Computed values

* CuCrTi2 (space group P4/mmm): DFT-r2SCAN plasma frequency 4.37 eV, rms Fermi velocity 3.43 ×10⁵ m/s, resistivity times mean free path 9.65 ×10⁻¹⁶ Ω m², spin polarisation of current 17 %